{"formula": "the gas-phase oxidative addition Rh(acac) + N2H4 → Rh(acac)(NH2)2", "case": "acac: acetylacetonate", "xc": "ωB97X-D3(BJ)", "remark": "a ground state's spin is unsure", "first reactant's Hirshfeld charge on rhodium [e]": 0.36}
{"formula": "the gas-phase dissociative electron attachment e⁻ + InH2I → InHI⁻ + H", "xc": "PBE0-D3(BJ)//ωB97X-D3(BJ)", "remark": "not checked against measurements", "thermodynamic energy threshold E_thr at 0 K [eV]": 0.50}
{"formula": "ruthenium interstitial in methylated silica glass (SiCOH) with two methyls per three silicon atoms", "case": "Fermi level at mid-gap", "xc": "DD-PBE0 on r2SCAN geometries", "remark": "not checked against measurements; the glass is a bond-switching model", "thermodynamically stable charge state [e]": 1}
{"formula": "the reaction NH2* + NH* → NH3* + N* on N/Ti-terminated TiN(100)", "xc": "rev-vdW-DF2", "breaking N-H bond distance at the TS [Å]": 1.23, "nitrogen-hydrogen distance in the activated complex (bond being formed) [Å]": 1.40, "absolute value of the transition-state imaginary frequency, frozen slab [cm^-1]": 1021, "net atomic Bader charges summed over the adsorbate in the transition state [e]": -0.93, "zero-point energy correction to the forward activation energy [eV]": -0.02}
{"formula": "rutile TiO2", "sg": "P42/mnm", "case": "H_i–H_i center, charge 0, spin 1, about C1 symmetry, nucleus: Ti with 6 O at 1.98 to 2.04 Å, with the most spin", "xc": "PBEsol on HSE06 geometries", "remark": "not checked against measurements", "e²qQ/h of ⁴⁷Ti [MHz]": 11.7}
{"formula": "a free-standing (010) film of 6 cation layers cut from monoclinic (P21/c) ZrO2", "case": "with 2 HCl taken up on each face per 27 Å² cell", "xc": "HSE06 on r2SCAN+rVV10 geometries", "remark": "not checked against measurements; sensitive to the arrangement of H; the k-mesh can miss a band edge", "energy from the valence band maximum to the vacuum level (average of both surfaces) [eV]": 8.54, "EA (average of both surfaces) [eV]": 4.03, "computed energy gap (counting any surface states) [eV]": 4.51}
{"formula": "melt-quenched amorphous InGaZnO4 (quench rate 3 K/ps)", "case": "O atom (bonded to 2 In and 1 Ga at 1.81 to 2.20 Å), defect-free, quenched sample 4", "xc": "HSE06 on r2SCAN geometries", "remark": "such values missed their lab check; a learned potential made the glass", "electric quadrupole coupling constant C_Q of the O-17 nucleus [MHz]": 3.69}
{"formula": "amorphous HfO2 with a surface OH density of 6.7 nm⁻²", "case": "surface Hf atom (bonded to 6 O, and to Cl of the adsorbate; 1.4 Å below the adsorbate-free surface's top heavy atom) beside reacted MoOCl4 (split into Cl3MoO (on O) and Cl (on Hf)), coverage 0.84 per nm²", "xc": "HSE06 ΔSCF on r2SCAN+rVV10 geometries", "remark": "its lab check passed, but had no case like this; one small patch, and a learned potential made the glass; its calibration, in a metal, may not carry over; other products may be lower; less sure for a transition metal in a compound", "Hf 4f7/2 core-level binding energy (CLBE, from the surface's pre-adsorption vacuum level, aligned to one measured peak) [eV]": 21.34}
{"formula": "uncovered W(100) substrate", "case": "one impact of a neutral 25 eV He atom, incident along the normal, on a line that passes 0.35 Å from W 1.5 Å below the top and 1.87 Å from W 3.1 Å below the top, slab at 0 K, at the moment of the greatest force on the projectile", "xc": "r2SCAN", "remark": "not checked against measurements; one trajectory, not a mean", "potential energy relative to the slab at rest and the projectile at infinity [eV]": 21.66}
{"formula": "HBr adsorbed on the (0001) face of β-Si3N4 carrying 6.0 × 10¹⁴ cm⁻² NH2 and 6.0 × 10¹⁴ cm⁻² NH", "case": "coverage 0.67 per nm², reacted: split into Br (unbound) and H (on N), 1 Br-H bond opened", "xc": "ωB97M-V//r2SCAN+rVV10", "remark": "not checked against measurements; other products may be lower", "adsorption energy of the reacted state relative to the gas-phase molecule (negative if exothermic) [eV]": -1.09}
{"formula": "a regular C-C bond with added 2 F near the interface of SiO2 on the polar faces of 4H-SiC (model 4)", "case": "1.1 Å into the 4H-SiC from interface 1, the Si face, (0001), of 4H-SiC against SiO2", "xc": "HSE06", "remark": "one site in one model; the passivant doesn't stay bonded at the defect; the defect moves or rebonds away from this site", "net spin polarization N↑ − N↓ in charge state -1 [μ_B]": 1, "Hirshfeld spin on the main spin-bearing atom, C, q = -1 [μ_B]": 0.57}
{"formula": "bare Ru(0001)", "case": "reaction SiMe2(nBu)(NMe2) → SiMe2(nBu)* + NMe2* (SiMe2(nBu)(NMe2) = butyl(dimethylamino)dimethylsilane), 1.01 nm² cell, gas at 10 Pa", "xc": "transition-state theory on optB88-vdW//r2SCAN+rVV10", "remark": "r2SCAN+rVV10 missed its lab check on sticking probabilities; a lower path may exist; crowded by its periodic images; with estimated vibrations", "lg(k/s⁻¹) for the reaction starting from the adsorbed state, 250 °C": 1.4}
{"formula": "Ta3N5", "sg": "Cmcm", "case": "point defect Mo_i", "xc": "G0W0 from r2SCAN + r2SCAN relaxation energies", "remark": "a lower state may be missing; less sure for a partly filled d or f shell; not converged with the cell's size; not checked against measurements", "(+2/0) charge transition level above the VBM [eV]": 1.75}
{"formula": "α-cristobalite SiO2(101) with 4.9 single silanols per nm²", "case": "C atom (in CH4GaO; bonded to 3 H and Ga) of the adsorbed product of the step O-GaMe2* + H2O → O-GaMe(OH)* + CH4 (earlier: GaMe3 binds at O-H and loses Me as CH4), coverage 0.61 per nm²", "xc": "PBEsol ΔSCF on r2SCAN+rVV10 geometries", "remark": "not checked against measurements; the product may have lower forms", "C 1s BE shift relative to C coordinated to 3 H and one Ga in trimethylgallium (TMG) vapor [eV]": 0.40}
{"formula": "AlAs", "case": "point defect Ni_i, neutral", "xc": "HSE06 (partly with r2SCAN force constants) + T-matrix", "remark": "not checked against measurements; rough, as an atom is too loosely held to be harmonic", "phonon frequency at the scattering resonance [THz]": 1.8}
{"formula": "elementary step Rh(C2H5)F3* → RhF3* + C2H5* on RhAl(110) with mixed Al/Rh termination", "xc": "rev-vdW-DF2", "breaking Rh-C bond distance at the TS [Å]": 2.82, "absolute value of the transition-state imaginary frequency, frozen slab [cm^-1]": 148, "net atomic Bader charges summed over the adsorbate in the transition state [e]": -2.01, "zero-point energy correction to the forward activation energy [eV]": -0.07}
{"formula": "H-Si(110) surface with each top Si atom singly terminated", "case": "etch step (*Si)(*SiH)2SiF + HF(g) → (*SiH)2SiF2 + *SiH (HF breaking the Si-Si back bond), 1.25 nm² cell", "xc": "transition-state theory on rev-vdW-DF2//r2SCAN+rVV10", "remark": "r2SCAN+rVV10 missed its lab check on barriers", "log10(r/s⁻¹) for barrier crossing per vacant site from the gas at 1 Torr and 25 °C": -20.4, "log10(r/s⁻¹) for barrier crossing per vacant site from the gas at 1 Torr and 250 °C": -10.3, "log10(r/s⁻¹) for barrier crossing per vacant site from the gas at 1 Torr and 600 °C": -4.8, "log₁₀[k(25 °C)/s⁻¹] for reaction from the adsorbed complex": -15.3, "log₁₀[k(250 °C)/s⁻¹] for reaction from the adsorbed complex": -3.6}
{"formula": "SrPt2", "sg": "Fd-3m", "case": "r2SCAN structure", "xc": "HSE06 + Boltzmann transport with a constant relaxation time", "remark": "the same calculation in r2SCAN missed its lab check on Hall coefficients for a constant mean free path; the mean Hall coefficient's sign depends on the scattering that is assumed", "295 K ordinary Hall coeff. (low field, − for electrons, + for holes) [×10⁻¹⁰ m³/C]": 2.22}
{"formula": "Mo-for-Ru substitution in amorphous Ru70Ta30", "case": "mean over sites", "xc": "r2SCAN", "remark": "not checked against measurements; a learned potential made the glass; sites were chosen for an easy hop of the host's atom", "migration energy for exchange with a neighbouring Ru vacancy [eV]": 0.41}
{"formula": "TaC", "sg": "Fm-3m", "case": "randomly distributed substitutional B on C sites, 2.9 per 100 lattice sites, or 6% of the C sites, atoms at rest, averaged over directions", "xc": "PBEsol + Kubo-Greenwood", "remark": "not checked against measurements; the extrapolation to zero broadening is over 20% unsure", "residual resistivity ρ0 [μΩ-cm]": 2.0, "ρ_res/c (c = defect concentration) [μΩ cm per % of sites]": 0.69}
{"formula": "InN", "sg": "P63mc", "case": "TED, Burgers vector 1/3⟨11-20⟩, line along [0001], glide plane (1-100), core structure: 5/7 ring, dipole array with cores 19 Å apart", "xc": "HSE06 on r2SCAN geometries", "remark": "this method missed its lab check; the cell has little or no gap, so it may not be converged; an electronic state is unsure; bands overlap or are partly filled", "highest occupied electronic state referenced to the bulk valence band edge (bulk Eg = 0.68 eV) [eV]": 0.84, "lowest unoccupied level relative to the bulk VBM (bulk band gap 0.68 eV) [eV]": 1.06}
{"formula": "the reaction HI* + O* → OH* + I* on Si-terminated MnP-type RhSi(011) (axes b < a < c)", "xc": "harmonic transition-state theory on RPBE//rev-vdW-DF2", "remark": "probably too high; no saddle, as the path falls straight to the products", "log10 of the reverse reaction rate per site in s⁻¹ at unit coverages and 300 °C": -6.0}
{"formula": "hydroxylated wurtzite ZnO(0001), with 5.6 bridging OH per nm²", "case": "surface O atom (bonded to H and 2 Zn; 0.2 Å above the adsorbate-free surface's top heavy atom) beside the adsorbed product of the step O-GaEt2* + H2O → O-GaEt(OH)* + C2H6 (earlier: GaEt3 binds at O-H and loses Et as C2H6), coverage 0.92 per nm²", "xc": "r2SCAN+rVV10", "remark": "the slab has an unscreened polarization field; the product may have lower forms", "internuclear distance of the oxygen-hydrogen bond [Å]": 0.96, "O-Zn bond length (min) [Å]": 2.05, "longest O–Zn bond length [Å]": 2.08}
{"formula": "amorphous In-Zn-O with In:Zn = 2:1", "case": "In atom (bonded to 5 O at 2.10 to 2.28 Å), defect-free, quenched sample 2", "xc": "HSE06 on r2SCAN geometries", "remark": "such values missed their lab check, which had only other elements; a learned potential made the glass", "C_Q (e²qQ/h) of ¹¹⁵In [MHz]": 321}
{"formula": "cassiterite (SnO2)", "case": "point defect Cu_Sn", "xc": "r2SCAN with HSE06 band edges", "remark": "this method missed its lab check on levels", "zero-phonon transition energy for electron capture by the q = 0 defect [eV]": 1.82, "structural relaxation energy after a defect of charge 0 captures an electron [eV]": 0.59, "mean phonon energy ħω for electron capture at q = 0 [meV]": 70, "S (Huang–Rhys, lower bound) for e⁻ capture at q = 0": 8.5, "classical electron capture barrier for charge state 0 [eV]": 0.64, "PL FWHM (300 K, electron capture, initial charge 0) [eV]": 0.51}
{"formula": "gaseous CoHF2", "case": "name: difluorohydridocobalt", "xc": "CCSD(T)//ωB97X-D3(BJ)", "remark": "not checked against measurements; spin-contaminated", "ionisation energy (vertical) [eV]": 11.16, "first adiabatic ionization energy (cation relaxes to a rearranged structure) [eV]": 8.08, "vertical EA [eV]": 2.01, "adiabatic electron affinity Eea [eV]": 2.86}
{"formula": "nitrogen substituting for oxygen together with added hydrogen near the amorphous HfO2/amorphous InGa3Zn2O8 interface", "case": "6.4 Å into the amorphous InGa3Zn2O8 from interface 1", "xc": "HSE06", "remark": "one site in one model; the passivant doesn't stay bonded at the defect; its depth differs with its charge; this method missed its lab check", "isotropic 14N hyperfine splitting constant of the atom bearing the most spin density, in the +1 charge state [MHz]": 32.5}
{"formula": "Mo(110), with half a layer of O in threefold hollows (2×1)", "case": "Si atom (in C3H7Cl2Si; bonded to C and 2 Cl, and to O of the surface) of reacted Si(nPr)Cl3 (split into C3H7Cl2Si (on O) and Cl (on Mo)), coverage 0.89 per nm²", "xc": "PBEsol ΔSCF on r2SCAN+rVV10 geometries", "remark": "its lab check passed, but had no case like this; other products may be lower", "Si 2p3/2 BE (vs. EF, one-point calibration to experiment) [eV]": 102.41}
{"formula": "HF2⁻-induced Si–Si cleavage of Si(OH)F2-SiH3 in water (cluster model for Si)", "case": "3 further explicit waters, etchant at 1 mol/L, associative path", "xc": "PBE0-D3(BJ)/SMD//B3LYP-D4", "remark": "this method missed its lab check", "Gibbs free energy change ΔG from the free reactants to the 3rd intermediate (bond broken, central atom bearing a new group) at 25 °C [kJ mol⁻¹]": 32.6, "Gibbs energy of the fourth intermediate relative to the separated reactants (with the bond broken and a new group on the center, 25 °C) [kJ/mol]": 35.9, "relative Gibbs energy of the post-reaction complex (25 °C, separated reactants as zero) [kJ mol⁻¹]": -106.1}
{"formula": "zinc blende Al0.67Sc0.33N with B on 12.5% of the cation sites", "case": "stress-free, one quasi-random Al26Sc16B6N48 cell", "xc": "HSE06 on r2SCAN+rVV10 geometries", "remark": "not checked against measurements", "ΔE vs. wurtzite (B4) [meV per formula unit]": 152.6}
{"formula": "reaction AlClBr2⁺(g) → AlClBr(g) + Br⁺(g)", "xc": "ωB97M-V//ωB97X-D3(BJ)", "remark": "not checked against measurements", "reaction energy for dissociation at 0 K [eV]": 5.38}
{"formula": "a 5-layer stack of MoS2 in AbA BcB AbA BcB CaC stacking", "case": "sites lettered from the bottom, anions in capitals", "xc": "rev-vdW-DF2", "remark": "not checked against measurements", "interlayer distance between the facing atomic planes of layers 1 and 2 from the bottom [Å]": 3.019, "interlayer distance between the facing atomic planes of layers 2 and 3 from the bottom [Å]": 3.019, "interlayer distance between the facing atomic planes of layers 3 and 4 from the bottom [Å]": 3.019, "interlayer distance between the facing atomic planes of layers 4 and 5 from the bottom [Å]": 3.019}